Simulation summary

compound; symmetry; case; theory; remark; dipole moment per step-edge period μ_step (positive for a work function decrease) [D]
TiN; Fm-3m; triangular-microfaceted close-packed step (B step) between Ti-terminated (111) terraces, unreconstructed single-layer step, vicinal (221) surface, terrace width 8.6 Å, second most stable edge termination in PBEsol at mid-range chemical potentials, lowest-coordinated atom Ti (CN 2), deficit of 0.33 N atoms per period relative to bulk and terraces; RPBE on rescaled PBEsol geometries; such dipoles came out smaller than the few measured ones; 0.505
Co; P63/mmc; step edge parallel to [-12-10] between (10-10) terraces, vicinal surface: (30-31), unreconstructed, step height: one layer, terrace width: 11.9 Å, terrace termination: short d12, edge termination: lowest PBEsol energy, min. CN: 8 (Co); RPBE on rescaled PBEsol geometries; such dipoles came out smaller than the few measured ones; -0.016